With DFT-r2SCAN, we obtain for intermetallic Ba4Pd4Ga in P4_2/n, #86 a mean Ba Bader volume of 30.0 Å³, a mean Pd Bader volume of 32.1 Å³ and a mean Ga Bader volume of 19.0 Å³.
Calculations on C4H7KO6 in Cc, #9 with r2SCAN+rVV10 yield a mean K Bader volume of 19.1 Å³, a mean H Bader volume of 3.4 Å³, a mean C Bader volume of 6.1 Å³ and a mean O Bader volume of 16.7 Å³.
With DFT-r2SCAN, we obtain for BaCu2Sn in R-3m a wavelength of the reflectance dip of 390 nm and a reflectance at the dip minimum of 35 %.
Calculations on Y2NiPd in Pmn21 with DFT-r2SCAN yield a 4d orbital population per Y atom (occupied states) of 2.0, a centroid of the occupied Y 4d PDOS (EF = 0) of -2.08 eV, a 3d orbital population per Ni atom (occupied states) of 8.9, a centroid of the occupied Ni 3d PDOS (EF = 0) of -1.60 eV, a 4d orbital population per Pd atom (occupied states) of 9.3 and a centroid of the occupied Pd 4d PDOS (EF = 0) of -3.66 eV.
With DFT-r2SCAN, we obtain for MoFeRh2 in I4/mmm (remark: metallic, and in good metals electrons carry most of the heat) a B/G of 2.10, a longitudinal elastic wave velocity (vl) of 6.14 km/s, a transverse speed of sound of 3.32 km/s, an average elastic wave velocity vm of 3.70 km/s, a Debye temperature of 460 K and a κ_min of 1.2 W/mK.
With r2SCAN + spin-orbit coupling, we obtain for Fr2AuSbCl6 in Fm-3m, #225 a valence-band spin splitting Δv of 0.00 meV, a valence-band spin-splitting coefficient α of 0.00 eV Å, a spin splitting of the conduction band of 0.00 meV and a k-linear conduction-band spin-splitting coefficient of 0.00 eV Å.
With r2SCAN+U, we obtain for TlFe(AsO4)2 in I-4m2, #119 a net magnetization of 0.00 Bohr magnetons per atom.
With DFT-r2SCAN, we obtain for intermetallic Ba12PtAu6 in R-3, #148 a shear modulus of 7.5 GPa, a Young's modulus of 20.0 GPa, a Poisson's ratio (μ) of 0.34, a mass density of 6.08 g/cc, a bulk modulus of 20.6 GPa and a universal elastic anisotropy index of 0.62.
Calculations on Sc3Nb2WC6 (scandium niobium tungsten carbide) in C2/m, #12 with DFT-r2SCAN yield a Nb-site Vzz of -5.09 ×10²¹ V/m², a niobium electric field gradient (EFG) asymmetry parameter of 0.01, a magnitude of e²qQ/h at the Nb site of 39.4 MHz, a highest Nb NQR frequency of 6.56 MHz, a W-site Vzz of -9.97 ×10²¹ V/m² and a tungsten electric field gradient (EFG) asymmetry parameter of 0.01.
Calculations on Mn3O4 (manganese oxide) in I4_1/a, #88 with r2SCAN+U yield an E_f of -2.05 eV/atom. Measurements on Mn3O4 (tetragonal, I41/amd) find a formation enthalpy of -1386 kJ/mol (293 K).
Calculations on intermetallic ScCu5Al2 in P4/mmm, #123 with DFT-r2SCAN yield a density of states at the Fermi level of 0.33 per eV per atom.
Calculations on intermetallic NiPd2Pt6 in C2/m, #12 with DFT-r2SCAN yield a net magnetization of 0.36 Bohr magnetons per atom.